Calculated properties

1. K2TaBiO6 in Fm-3m: SevenNet-l3i5+D3(BJ) (machine-learned potential) E<sub>f</sub> -1.96 eV atom⁻¹